crystal & space group & system & theory & result \\
\hline
Y2AgO2 & I4/mmm & - & DFT-HSE06 & lowest optical phonon at the zone centre (negative if imaginary) 70.48 cm⁻¹ \\
Tl2Ga2Se3Te & R3m & +0.8% biaxial strain in the (0001) plane & PBE0+SOC & calculated smallest direct gap 0.865 eV \\
trigonal GaAl5SbAs5 & P3m1 & -4.5% biaxial (0001) strain at constant perpendicular cell length & DFT-r2SCAN & lowest optical phonon at the zone centre (negative if imaginary) 37.49 cm⁻¹ \\
cubic Cu3AuSn4Sb4 & P-43m & - & DFT-PBEsol & shear modulus (Hill average) 10.44 GPa; Young's modulus (Hill average) 29.93 GPa; energy of mixing from AuSnSb and CuSnSb in the F-43m structure 8.865 meV/atom; Poisson's ratio (Hill average) 0.434 \\